Calculated properties

* TiO2 in P3221, No. 154, uniaxially strained by +0.8% along [1-100]: r²SCAN average transverse strain -0.304 %
* Li2TaNbS6 in R-3, No. 148, uniaxially strained by -1% along [0001]: PBEsol average transverse strain 0.361 %
* InGaNAs in P3m1, No. 156, uniaxially strained by +2.4% along [1-100]: PBEsol average transverse strain -0.733 %
* TiMoSTe3 in P3m1, No. 156, uniaxially strained by -1.5% along [0001]: rev-vdW-DF2 average transverse strain 0.150 %
* SnGe3 in P3m1, No. 156, uniaxially strained by +0.5% along [0001]: LDA average transverse strain -0.098 %
* O3-NaScO2 in R-3m, No. 166, uniaxially strained by -2.4% along [0001]: PBE average transverse strain 0.297 %
* 2H-WSe2, uniaxially strained by -4.5% along [0001]: PBE+D3(BJ) average transverse strain 0.378 %
* BaPbTeSe in R3m, No. 160, uniaxially strained by +0.5% along [0001]: PBE average transverse strain -0.174 %
* GaAlN2 in P3m1, No. 156, uniaxially strained by +0.75% along [0001]: PBE average transverse strain -0.135 %
* BaCuGaP2 in I-4m2, No. 119, uniaxially strained by +0.5% along [100]: PBEsol (remark: doubtful) average transverse strain -0.143 %
* WMoSTe3 in P3m1, No. 156, uniaxially strained by +2% along [11-20]: rev-vdW-DF2 average transverse strain -0.402 %
* MnRh6Co in P-6m2, No. 187, uniaxially strained by -3.6% along [1-100]: PBE average transverse strain 1.044 %
* Nb4CN3 in P-3m1, +1% uniaxial strain along [0001]: PBEsol average transverse strain -0.370 %
* RhCuAl4 in I422, No. 97, uniaxially strained by +1% along [001]: PBEsol average transverse strain -0.268 %
* 2H-Ag, uniaxially strained by +0.5% along [0001]: PBE average transverse strain -0.150 %
* HgCdSTe in P3m1, No. 156, uniaxially strained by -0.75% along [11-20]: PBEsol average transverse strain 0.272 %
* RuNiAl2 in P4mm, No. 99, uniaxially strained by +1.5% along [001]: PBE average transverse strain -0.426 %
* NiTeSe in P3m1, No. 156, uniaxially strained by +2% along [0001]: PBEsol average transverse strain -0.372 %
* Ga2SeS in P3m1, No. 156, uniaxially strained by +1% along [1-100]: PBE+D3(BJ) average transverse strain -0.243 %
* GeSi2 in P-3m1, No. 164, uniaxially strained by +1.2% along [1-100]: PBEsol average transverse strain -0.246 %
* Cu2WS2Se2 in P2, +1.5% uniaxial strain along [010]: rev-vdW-DF2 (remark: doubtful) average transverse strain -0.266 %
* WPt in P4/mmm, No. 123, uniaxially strained by -3% along [110]: PBE average transverse strain 1.236 %
* Cd4Hg2SSe5 in P3m1, +0.5% uniaxial strain along [0001]: r²SCAN average transverse strain -0.159 %
* LaLuO3 in P3m1, No. 156, uniaxially strained by -0.75% along [11-20]: PBEsol average transverse strain 0.383 %